gas-phase dissociative ionization e⁻ + BEtCl2 → BCl2 + C2H5⁺ + 2 e⁻ | r2SCAN-D4//ωB97X-D3(BJ) (remark: not checked against measurements) | thermochemical reaction threshold ΔE(0 K): 12.29 eV
ZrO2/SiO2 on Si(001), Zr atom (bonded to 5 O at 1.90 to 2.21 Å; 2.8 Å into the amorphous ZrO2 from the SiO2/ZrO2 interface nearest the channel's lower face) in a stack | hybrid DFT (HSE06) (remark: one small model of the interface) | q_IAO(Zr) in the ground state: 1.64 e
Ag [Fm-3m], free-standing 0.87 nm diameter [100] nanowire, 14 atoms per repeat, 300 K, current along the wire | RPBE on rescaled r2SCAN geometries (remark: not checked against measurements) | ballistic Landauer conductance: 6.92 G₀ | specific ballistic conductance G_b/A: 0.864 ×10¹⁵ S/m² | Sharvin conductance per unit area relative to the bulk value: 1.05 | bulk-normalized conductivity (CRTA, same τ as bulk): 0.777
4H-carborundum, Al–H defect pair (Al_Si–Hᵢ), minimum-energy configuration at every charge state | DFT (r2SCAN) (remark: not checked against measurements) | lowest principal value of the force dipole tensor at defect charge q = 0 (positive when it dilates the crystal): 6.1 eV | P_2 (q = 0), elastic dipole tensor eigenvalue with P_1 ≤ P_2 ≤ P_3 (positive for expansion): 9.6 eV | largest principal value of the elastic dipole tensor in charge state 0 (positive for lattice expansion): 12.4 eV
an isolated pair of neutral Sn and Pt atoms, lowest electronic state found, relative to the separate atoms | scalar-relativistic PBE0 (remark: not checked against measurements) | interaction potential at an internuclear distance of 0.4 Å: 8479.9 eV | interaction potential at an internuclear distance of 0.45 Å: 5900.7 eV | interaction potential at an internuclear distance of 0.5 Å: 4245.1 eV | interaction potential at an internuclear distance of 0.6 Å: 2355.5 eV | interaction potential at an internuclear distance of 0.7 Å: 1355.3 eV | interaction potential at an internuclear distance of 0.8 Å: 800.9 eV
the reaction SiHCl3* → SiHCl2* + Cl* on Cu(111) | rev-vdW-DF2 (remark: this method missed its lab check) | transition-state energy relative to the adsorbed reactant: 0.71 eV | E_TS − E(gas-phase reactant): 0.34 eV
NiSi [Pnma], Ag migration by the vacancy mechanism, on Ni's site, paired with a vacancy of Ni, axes b < a < c, rich limits set by the pure elements or spontaneous vacancies, ignoring other compounds | optB86b-vdW on r2SCAN geometries (remark: the same calculation in r2SCAN missed its lab check; an upper bound; diffusion in real samples may be far faster) | activation energy of diffusion with equilibrium vacancies, Ni-rich: 4.27 eV | activation energy of diffusion with equilibrium vacancies, Si-rich: 3.29 eV
clean (101̄0)-oriented AlN surface, surface Al atom (bonded to 3 N, and to C of the adsorbate; 0.2 Å above the adsorbate-free surface's top heavy atom) beside reacted SiHMe3 (split into C2H7Si (on Al and N) and CH3 (on Al)), adsorbed at a surface density of 1.08 × 10¹⁴ per cm² | PBEsol ΔSCF on r2SCAN+rVV10 geometries (remark: its lab check passed, but had no case like this; other products may be lower) | ΔBE(Al 2p3/2) vs. the substrate peak: 0.36 eV
bare Mo(110) surface, reaction Mo(PhEt)2 → C16H19Mo* + H* (by C-H scission; Mo(PhEt)2 = bis(ethylbenzene)molybdenum) at a full inhibitor layer of (dimethylamino)trimethylsilane (bound by SiMe3(NMe2) → SiC5H14N* + ½ H2; 2.0 per nm²), A = 1.54 nm², P = 10 Pa | transition-state theory on optB88-vdW//r2SCAN+rVV10 (remark: not checked against measurements; an unconfirmed saddle; with estimated vibrations) | Arrhenius activation energy of the surface reaction starting from the adsorbed state at 250 °C: 1.16 eV | log10 k_fwd (k_fwd in s⁻¹, adsorbed reactant) at 250 °C: 1.3 | base-10 logarithm of the reverse rate coefficient in s⁻¹ at 250 °C: 1.1
lanthanum-doped R3m InGaZnO₄ with a dopant concentration of 3.1×10²¹ cm⁻³ (25% of the zinc sites), crystal with separate Ga and Zn layers, neutral dopants in a periodic supercell, undoped r2SCAN lattice parameters, without SOC | TASK on r2SCAN geometries (remark: not checked against measurements) | E_F − E_CBM of the pure host at equal electron concentration with a homogeneous compensating background charge: 1.933 eV
Si₂₈B₆P₄O₇₅ model of BPSG with three B and two P for every 14 Si, one HF molecule | PBE0-D3(BJ) on r2SCAN+rVV10 geometries (remark: not checked against measurements; the glass is a bond-switching model; for the intact gas, which may also react with the glass) | activation energy for permeation, from the gas phase to the top of the easiest path through the glass (median of 5 cells): 0.01 eV | diffusion energy barrier ΔE_diff (top of the easiest pathway through the glass, with the lowest-energy site as zero), median value for 5 cells: 0.70 eV
gas-phase ion-pair formation e⁻ + Zn(iPr) → Zn⁺ + iPr⁻ + e⁻ | CCSD(T)//ωB97X-D3(BJ) (remark: not checked against measurements) | thermochemical reaction threshold ΔE(0 K): 10.03 eV
CH₃NC* → CH₂NC* + H* on Ni(111) | optB88-vdW//rev-vdW-DF2 (remark: not checked against measurements) | ΔE_rxn (species adsorbed separately): 0.44 eV
amorphous Si3N4 with 4.3 NH2 and 4.3 NH per nm², reaction N-[C2H6ClSi]* + Hf(NMe2)4 → N-Hf(NMe2)3* + [C2H6ClSi]NMe2 (Hf(NMe2)4 = tetrakis(dimethylamido)hafnium) at a full inhibitor layer of dichlorodimethylsilane (bound by SiMe2Cl2 + H* → SiC2H6Cl* + HCl; 2.6 per nm²), less one molecule per cell,, 1.16 nm² cell | HSE06-D3(BJ)//r2SCAN+rVV10 (remark: not checked against measurements; a higher saddle may lie on the way; an unconfirmed saddle; its edge-sharing tetrahedra may be unusually reactive; one patch of a glass that a learned potential made; the slab has a lower form) | E_TS − E(separated reactants): 2.16 eV | E_TS − E_IS, with the adsorbed state as initial state (IS): 3.13 eV
GaAs (F-43m) with Al on 6.25% of the Ga sites (1.4×10²¹ cm⁻³), periodic array of neutral dopants, at the undoped r2SCAN lattice, no spin-orbit coupling | LAK on r2SCAN geometries (remark: the same calculation in HSE06 missed its lab check) | calculated change in the gap between the host-like VBM and CBM on doping: 0.093 eV
wz-GaN:Li,Si with 2.08% Li and 4.17% Si as percentages of all cation sites, fully relaxed, single Ga₄₅Si₂LiN₄₈ SQS | r2SCAN+rVV10 (remark: not checked against measurements) | ε_11^S (static, ⊥ c): 9.60 | κ_33 (static, fixed strain): 10.62
amorphous-phase InGaZnO₄, O atom (bonded to 2 In and 2 Zn; to 2 In and 1 Zn without the defect; 2.55 Å from the defect) at an O vacancy holding two H (charge 0; as two H on metals; the missing O was bonded to 1 Ga and 3 Zn; nearest metals Zn at 1.7 Å, Zn at 1.9 Å, Zn at 2.5 Å, Ga at 3.1 Å and In at 3.4 Å) | DFT (r2SCAN) (remark: such values missed their lab check; a learned potential made the glass) | ¹⁷O quadrupole coupling C_Q (eQV_zz/h): -3.80 MHz | η_Q: 0.51
pristine Co(0001), surface Co atom (bonded to 9 Co, and to Cl of the adsorbate; level with the adsorbate-free surface's top heavy atom; one of 3 alike) beside the adsorbed product of the step HfCl4 → HfCl3* + Cl*, adsorbed at a surface density of 1.19 × 10¹⁴ per cm² | r2SCAN ΔSCF on r2SCAN+rVV10 geometries (remark: its lab check passed, but had no case like this; its calibration, in a metal, may not carry over; the product may have lower forms; about the mean of a spin-split line) | Co 2p3/2 BE (vs. E_F, one-point calibration to experiment): 778.27 eV
pristine amorphous Al₂O₃ surface, reaction Al* + 3 HCl(g) + PMe3(g) → Al vacancy holding 3 H + AlCl3(PMe3)(g) at a top Al atom (originally bonded to 3 O), surface unit cell of 1.11 nm² | rev-vdW-DF2//r2SCAN+rVV10 (remark: not checked against measurements; one patch of a glass that a learned potential made) | overall reaction energy per atom removed: -3.42 eV
W(100) (A2, bcc) with a thin melt-quenched TaN cap, 44 atoms/nm² layer, averaged over 2 samples, 161 Å² surface cell | DFT (r2SCAN) (remark: not checked against measurements; a learned potential made the layer; the bare face reconstructs in this cell) | fraction of reflected electrons with conserved in-plane wavevector: 0.43 | electron band-switching probability on reflection: 0.35
gas-phase dissociative electron attachment e⁻ + BCl(OEt) → BCl⁻ + OEt | CCSD(T)//ωB97X-D3(BJ) (remark: not checked against measurements; a structure keeps a stray imaginary mode) | thermochemical reaction threshold ΔE(0 K): 4.16 eV
gas-phase dissociation AlHMeCl → AlHMe + Cl | PBE0-D3(BJ)//ωB97X-D3(BJ) (remark: not checked against measurements) | ΔE_diss(0 K): 5.08 eV
step in which adsorbed CH₃C(C)OH and adsorbed O react to give adsorbed CH₃C(C)O and adsorbed OH on Ru(0001) | harmonic transition-state theory on rev-vdW-DF2 (remark: this method missed its lab check on barriers; no saddle was found on the path) | common logarithm of the rate constant of the forward reaction in s⁻¹ per site, at 200 °C and unit coverages: 7.9 | common logarithm of the rate constant of the forward reaction in s⁻¹ per site, at 300 °C and unit coverages: 9.0 | common logarithm of the rate constant of the forward reaction in s⁻¹ per site, at 400 °C and unit coverages: 9.7
the reaction SiH3I* → SiH2I* + H* on Si-terminated IrSi(011) (axes b < a < c) | rev-vdW-DF2 (remark: this method missed its lab check; the saddle has no imaginary mode on a rigid slab; it probably has a faster way to split; the saddle is mainly another motion than the bond's breaking) | transition-state energy relative to the adsorbed reactant: 0.02 eV | E_TS − E(gas-phase reactant): -0.57 eV